First-principles data

r2SCAN+rVV10 gives Ge2TeSe6 [#12] a mass density of 5.593 g/cm3, an avg. NN distance rNN of 2.591 Å, a unit cell dimension a of 16.21 Å, a b-axis lattice constant of 3.704 Å, a c-axis length of 7.624 Å and a lattice parameter β (conventional cell) of 104.4 °.

PET-OMAD-S (machine-learned potential) predicts that the Mg-Pt-Al-Ga compound Mg2Pt4AlGa3 [#5] has an atomic volume of 16.6 Å^3/atom.

DFT (PBEsol) gives BiAlH6 (bismuth aluminum hydride) [#225] a density of electronic states g(E) within roughly 0.2 eV on either side of the Fermi level of 0.101 states/eV per atom.

MACE-MPA-0 (machine-learned potential) gives Mn2V2Se3S3 [#6] a bulk modulus of 42 GPa.

DFT (r2SCAN) gives Ca3Ga2O6 (calcium gallium oxide) [#139] a unit cell dimension a of 3.775 Å, a c-axis length of 19.03 Å, a mass density of 4.355 g/cm3, an avg. NN distance rNN of 2.008 Å, a minimum first-shell coordination distance d_min of O of 1.860 Å and a first-shell O bond distance (max.) of 1.928 Å.

DD-RSH-CAM predicts that C28H30O2S2 [P-1] has a calculated Eg of 2.63 eV.

PBEsol+SOC gives the Fe-Pt-Ni compound FePt6Ni [#123] (biaxially strained by +1% in the (001) plane) a density of electronic states g(E) within roughly 0.2 eV on either side of the Fermi level of 1.172 states/eV per atom, a largest atomic spin magnetic moment of 3.115 Bohr magnetons and a magnitude of the largest atomic orbital magnetic moment of 0.093 Bohr magnetons.

DFT (r2SCAN) predicts that CuGaSiTe4 [#82] has an elastic constant C13 of 30.75 GPa, an elastic constant C33 of 55.93 GPa, an elastic constant C44 of 32.34 GPa, a Poisson's ratio from the Hill-averaged bulk and shear moduli of 0.250, a polycrystalline P-wave velocity of 3.499 km/s and an aggregate shear-wave velocity VS of 2.020 km/s.